First-principles data

[r2SCAN, against HSE06's band edges] epsilon-Bi2O3 (Pccn), Pb on Bi's site: distance of the deepest charge transition level from the closer band edge = 0.85 eV, donor depth below E_c = 2.42 eV, dopant's acceptor transition level relative to the VBM = 0.85 eV
[r2SCAN, against HSE06's band edges] LiAg2PO4 (#82), nitrogen incorporated on the oxygen sublattice (N_O): distance of the deepest charge transition level from the closer band edge = 0.78 eV, donor depth below E_c = 2.06 eV, dopant acceptor ionisation energy from the valence-band edge = 2.01 eV
[r2SCAN+rVV10, against HSE06's band edges] CdInBr3 (#62), sodium incorporated on the cadmium sublattice (Na_Cd): distance of the deepest charge transition level from the closer band edge = 0.68 eV, dopant's acceptor transition level relative to the VBM = 0.68 eV
[r2SCAN+rVV10, against HSE06's band edges] K3SbSe4 (#161), hydrogen interstitial (H_i): distance of the deepest charge transition level from the closer band edge = 1.04 eV, donor depth below E_c = 1.04 eV, H_i acceptor level above the VBM = 1.43 eV
[r2SCAN+rVV10, against HSE06's band edges] Er2TeS2 (#71), phosphorus incorporated on the sulfur sublattice (P_S) (remark: 4f levels left out): distance of the deepest charge transition level from the closer band edge = 0.67 eV, dopant's acceptor transition level relative to the VBM = 0.67 eV
[r2SCAN, against HSE06's band edges] Rb2Pd3S4 (#69), phosphorus incorporated on the sulfur sublattice (P_S): distance of the deepest charge transition level from the closer band edge = 1.07 eV, donor depth below E_c = 1.69 eV, dopant's acceptor transition level relative to the VBM = 1.07 eV
[r2SCAN, against HSE06's band edges] β-AlH3, beryllium incorporated on the aluminum sublattice (Be_Al): distance of the deepest charge transition level from the closer band edge = 2.15 eV, donor depth below E_c = 2.15 eV, dopant's acceptor transition level relative to the VBM = 2.15 eV
[r2SCAN, against HSE06's band edges] alpha-LaS2 (P21/c), interstitial H: distance of the deepest charge transition level from the closer band edge = 0.29 eV, donor depth below E_c = 0.29 eV, H_i acceptor level above the VBM = 1.04 eV